Computed values

* copper(I) oxide (Pn3̄m), oxygen-site chlorine, charge +1, atom: Cu with 1 O at 1.83 Å and 1 Cl at 2.13 Å, 2.1 Å from the defect: r²SCAN ΔSCF (remark: such values missed their lab check, which had only other elements) ΔBE(Cu 2p) vs. defect-free bulk 1.11 eV, initial-state contribution to the Cu 2p core-level shift relative to the perfect crystal 0.89 eV, final-state contribution to the Cu 2p core-level shift relative to the perfect crystal 0.22 eV
* quartz (silica) (P3₂21), oxygen-site sulfur neighboring copper at an interstitial site, charge +1, atom: Cu with 3 O at 1.97 to 2.30 Å and 1 S at 2.13 Å, part of the defect: HSE06 ΔSCF on r²SCAN geometries (remark: such values missed their lab check, which had only other elements) Cu 2p core-level binding energy shift relative to interstitial Cu in charge state +1 -0.04 eV
* silicon, substitutional zinc atom neighboring copper at an interstitial site, charge -1, atom: Cu with 1 Zn at 2.30 Å and 9 Si at 2.51 to 2.89 Å, part of the defect: r²SCAN ΔSCF (remark: such values missed their lab check, which had only other elements; one k-point can split like atoms by about 0.3 eV) Cu 2p core-level binding energy shift relative to interstitial Cu in charge state +1 -1.12 eV, Cu 2p BE shift due to initial-state effects, relative to the Cu_i defect at q = +1 -1.06 eV, core-hole screening contribution to the Cu 2p binding-energy shift with respect to the copper interstitial with charge +1 -0.06 eV